Computed values

Task: estimate the r2SCAN+rVV10 result for Ca2(O2)Br3 (space group C2/m, monoclinic).
Answer: electron effective mass mn* (density of states) 12 m0, CB effective density of states at 300 K 1.1e+21 cm⁻³, energy separation to the next conduction band of the same spin 3.03 eV, effective mass (holes) 5.6 m0, effective hole mass for density of states calculations 10 m0 and Nv at 300 K 8.3e+20 cm⁻³

Task: estimate the r2SCAN result for YCoB2 (space group Pnma, orthorhombic).
Answer: electron effective mass mn* (density of states) 3.8 m0, CB effective density of states at 300 K 1.9e+20 cm⁻³, energy separation to the next conduction band of the same spin 0.21 eV, effective mass (holes) 1.2 m0, effective hole mass for density of states calculations 2.0 m0 and Nv at 300 K 7.2e+19 cm⁻³

Q: What does r2SCAN+U give for Li2MnRuO6 (space group C2, monoclinic)?
A: The electron effective mass mn* (density of states) is 9.0 m0, the CB effective density of states at 300 K is 6.8e+20 cm⁻³, the energy separation to the next conduction band of the same spin is 0.52 eV, the effective mass (holes) is 2.8 m0, the effective hole mass for density of states calculations is 5.7 m0 and the Nv at 300 K is 3.4e+20 cm⁻³.

Q: What does r2SCAN give for Ac3Al5SnO14 (space group P321, trigonal)?
A: The electron effective mass mn* (density of states) is 0.41 m0, the CB effective density of states at 300 K is 6.5e+18 cm⁻³, the CB1–CB2 separation is 1.30 eV, the effective mass (holes) is 5.0 m0, the effective hole mass for density of states calculations is 8.3 m0 and the Nv at 300 K is 6e+20 cm⁻³.

Q: What does r2SCAN+U give for Li3Ni3O3F5 (space group Cm, monoclinic)?
A: The electron effective mass mn* (density of states) is 3.0 m0, the CB effective density of states at 300 K is 1.3e+20 cm⁻³, the energy separation to the next conduction band of the same spin is 0.28 eV, the separation between Ec↑ and Ec↓ is 1.89 eV, the effective mass (holes) is 2.5 m0 and the effective hole mass for density of states calculations is 2.1 m0.

Task: estimate the r2SCAN+rVV10 result for SrAg2Se2 (space group P-3m1, trigonal).
Answer: electron effective mass mn* (density of states) 0.14 m0, CB effective density of states at 300 K 1.3e+18 cm⁻³, CB1–CB2 separation 1.77 eV, effective mass (holes) 0.77 m0, effective hole mass for density of states calculations 1.5 m0 and Nv at 300 K 4.4e+19 cm⁻³

Task: estimate the r2SCAN result for Cs3AcAs2O6 (space group P-3m1).
Answer: electron effective mass mn* (density of states) 4.1 m0, CB effective density of states at 300 K 2.1e+20 cm⁻³, CB1–CB2 separation 0.00 eV, effective mass (holes) 1.6 m0, effective hole mass for density of states calculations 3.5 m0 and Nv at 300 K 1.7e+20 cm⁻³

Task: estimate the r2SCAN result for KEuMnH6 (space group F-43m).
Answer: electron effective mass mn* (density of states) 0.73 m0, CB effective density of states at 300 K 1.6e+19 cm⁻³, energy separation to the next conduction band of the same spin 0.58 eV, separation between Ec↑ and Ec↓ 0.54 eV, effective hole mass for density of states calculations 33 m0 and Nv at 300 K 4.6e+21 cm⁻³

Q: What does r2SCAN give for BaSr4U3O14 (space group Cmce, orthorhombic)?
A: The electron effective mass mn* (density of states) is 25 m0, the CB effective density of states at 300 K is 3.1e+21 cm⁻³, the CB1–CB2 separation is 0.00 eV, the effective mass (holes) is 3.9 m0, the effective hole mass for density of states calculations is 3.8 m0 and the Nv at 300 K is 1.8e+20 cm⁻³.

Q: What does r2SCAN+rVV10 give for PtP2S6 (space group R3)?
A: The electron effective mass mn* (density of states) is 5.3 m0, the CB effective density of states at 300 K is 3.1e+20 cm⁻³, the CB1–CB2 separation is 0.30 eV, the effective mass (holes) is 2.5 m0, the effective hole mass for density of states calculations is 10 m0 and the Nv at 300 K is 8.1e+20 cm⁻³.

Q: What does r2SCAN+rVV10 give for EuCd2I6 (space group R-3m)?
A: The electron effective mass mn* (density of states) is 1.2 m0, the CB effective density of states at 300 K is 3.2e+19 cm⁻³, the energy separation to the next conduction band of the same spin is 0.03 eV, the separation between Ec↑ and Ec↓ is 0.04 eV, the effective mass (holes) is 10 m0 and the effective hole mass for density of states calculations is 6.0 m0.

Task: estimate the r2SCAN result for NaCdAsO4 (space group Pnma, orthorhombic).
Answer: electron effective mass mn* (density of states) 0.36 m0, CB effective density of states at 300 K 5.5e+18 cm⁻³, CB1–CB2 separation 1.49 eV, effective mass (holes) 3.5 m0, effective hole mass for density of states calculations 4.2 m0 and Nv at 300 K 2.2e+20 cm⁻³

Task: estimate the r2SCAN+U+rVV10 result for Rb3MnCl6 (space group P21/c, monoclinic).
Answer: electron effective mass mn* (density of states) 4.2 m0, CB effective density of states at 300 K 2.2e+20 cm⁻³, energy separation to the next conduction band of the same spin 0.00 eV, separation between Ec↑ and Ec↓ 2.70 eV, effective mass (holes) 4.3 m0 and effective hole mass for density of states calculations 6.6 m0

Task: estimate the r2SCAN+rVV10 result for C20H16N2O2 (space group P-1, triclinic).
Answer: electron effective mass mn* (density of states) 4.3 m0, CB effective density of states at 300 K 2.2e+20 cm⁻³, CB1–CB2 separation 1.18 eV, effective mass (holes) 2.4 m0, effective hole mass for density of states calculations 4.2 m0 and Nv at 300 K 2.1e+20 cm⁻³

Q: What does r2SCAN+rVV10 give for K2TlNpS4 (space group P2/m, monoclinic)?
A: The electron effective mass mn* (density of states) is 6.1 m0, the CB effective density of states at 300 K is 3.8e+20 cm⁻³, the energy separation to the next conduction band of the same spin is 0.17 eV, the effective mass (holes) is 1.4 m0, the effective hole mass for density of states calculations is 2.5 m0 and the Nv at 300 K is 1e+20 cm⁻³.

Q: What does r2SCAN+rVV10 give for CsPSeS2 (space group Immm, orthorhombic)?
A: The electron effective mass mn* (density of states) is 3.3 m0, the CB effective density of states at 300 K is 1.5e+20 cm⁻³, the CB1–CB2 separation is 0.69 eV, the effective mass (holes) is 1.9 m0, the effective hole mass for density of states calculations is 4.3 m0 and the Nv at 300 K is 2.2e+20 cm⁻³.